formula, case, method, remark, desorption energy of the gaseous product [eV]
α-cristobalite SiO2(101) with 4.9 single silanols per nm², "etch step (*O)3Si(OH) + H2O(g) + NH3(g) → (*O)2Si(OH)2 + *OH + NH3(g) (H2O breaking the Si-O back bond, with NH3 as the proton's relay), 1.63 nm² cell", HSE06-D3(BJ)//r2SCAN+rVV10 with a ωB97M-V cluster correction, not checked against measurements; a better way to the gas may need less, 0.57